With r2SCAN, we obtain for HfTa2Fe3 [P4/mmm] a D(E_F) with spin-orbit interaction of 0.56 per eV per atom and a spin-orbit-corrected cohesive energy E_coh of 5.90 eV atom⁻¹.
With r2SCAN, we obtain for V2PdPt [P4/mmm] a D(E_F) with spin-orbit interaction of 0.91 per eV per atom.